Calculated properties

According to SevenNet-l3i5 (machine-learned potential), monoclinic lanthanum molybdenum carbide La2Mo2C3 (space group C2/m, monoclinic) has a lowest optical-branch frequency at the BZ center (negative for an imaginary mode) of 84.57 cm-1.